Calculated properties

Within rev-vdW-DF2, decomposition of adsorbed Ru(C₂H₅)(CO)₂ to adsorbed Ru(C₂H₅)(CO) and adsorbed CO on the Ru(10-15) surface (remark: this method puts whole depositions too far uphill) is found to have a reaction energy relative to isolated adsorbed species, without coadsorbate interactions of -0.21 eV.
As on Ga's site with added H near the interface of Al2O3 on As-terminated In0.5Ga0.5As(001) (8.3 Å into the In0.5Ga0.5As from interface 1, the upper As-terminated (001) face of In0.5Ga0.5As against Al2O3) was studied in TASK (remark: one site in one model; a metastable level in HSE06; the same calculation in HSE06 missed its lab check), where its E_t − E_v (0/-1), In₀.₅Ga₀.₅As equals 0.66 eV.
A top Zn atom (originally bonded to 3 O) carrying 2 Cl and 1 NH3 (the surface has 2 H on its O atoms) on wurtzite-type ZnO(10-10), clean surface (1.34 nm^2 surface supercell) was studied in r2SCAN+rVV10 (remark: a state may be metastable), where its net Bader charge on the Zn atom equals 1.22 e, its total ligand charge by Bader partitioning equals -1.16 e, its distance the Zn atom is displaced outwards equals 2.16 Å, its shortest Zn–surface bond length equals 1.93 Å and its no. of Zn-surface bonds left equals 1.
N_C–Hᵢ in 4H-silicon carbide (at the k site of C, total magnetic moment 0 μ_B for q = +2 and 1 μ_B for q = +1) was studied in HSE06 (remark: it has rearranged away from the named sites; one charge is never the lowest (negative U); the pair isn't bound at some charges), where its (+2/+1) CTL above the VBM equals 1.95 eV and its (+2/+1) CTL below the CBM equals 1.20 eV.
Within r²SCAN, an O atom (bonded to 1 Ga and 3 Zn; to 1 In, 1 Ga and 3 Zn without the defect; 2.77 Å from the defect) at an O vacancy (charge +2; the missing O was bonded to 2 In, 1 Ga and 1 Zn; nearest metals Ga at 2.2 Å, Zn at 2.4 Å, In at 2.4 Å, In at 3.0 Å and Zn at 3.4 Å) in InGaZnO₄ in the amorphous state (remark: such values missed their lab check; a learned potential made the glass) is found to have a ¹⁷O NMR quadrupolar coupling parameter C_Q of 2.44 MHz and a η_Q of 0.74.
Within collision theory for hard spheres 5 Å across, the gas-phase ligand-exchange reaction In(CH₃)₃ + AlCl₃ → In(CH₃)₂Cl + Al(CH₃)Cl₂ (remark: not checked against measurements; no saddle was found, and the real rate may be far lower; the pair may be trapped as a complex) is found to have a common logarithm of an upper bound on the second-order rate coefficient in cm³ molecule⁻¹ s⁻¹ at 100 °C in the infinite-pressure limit of -9.6, a common logarithm of an upper bound on the second-order rate coefficient in cm³ molecule⁻¹ s⁻¹ at 200 °C in the infinite-pressure limit of -9.5, a common logarithm of an upper bound on the second-order rate coefficient in cm³ molecule⁻¹ s⁻¹ at 300 °C in the infinite-pressure limit of -9.5 and a common logarithm of an upper bound on the second-order rate coefficient in cm³ molecule⁻¹ s⁻¹ at 400 °C in the infinite-pressure limit of -9.5.
the Mo_Se/V_Se complex (vacancy on the opposite side of the layer) in free-standing monolayer 2H-MoSe₂ was studied in rev-vdW-DF2 (remark: such values missed their lab check), where its (+1/0) CTL above the VBM equals 0.13 eV, its (+1/0) CTL below the CBM equals 1.37 eV, its Fermi-level position of the +1/0 charge-state transition, with the vacuum level as zero equals -5.41 eV, its (0/-1) CTL above the VBM equals 1.37 eV, its (0/-1) CTL below the CBM equals 0.12 eV and its Fermi-level position of the 0/-1 charge-state transition, with the vacuum level as zero equals -4.16 eV.
Al dopant on the Ti sublattice at the (100)-plane 180° domain wall in tetragonal BaTiO₃ (a and b fixed to the SrTiO₃ lattice, q = -1, defect site (0.5, 0.5, 0.5) in the paraelectric reference cell, 65 Å² of wall per defect, wall kept planar as it moves) was studied in r2SCAN on r2SCAN+rVV10 geometries (remark: not checked against measurements; uncorrected for its images' field, which can attract the wall), where its barrier to the wall stepping through the defect in the more favourable direction equals 0.196 eV, its E_a for the wall step through the defect, harder direction equals 0.196 eV, its overall barrier to wall passage through the defect, lower-barrier direction equals 0.320 eV and its E_a for domain-wall motion past the defect (overall, hard direction) equals 0.320 eV.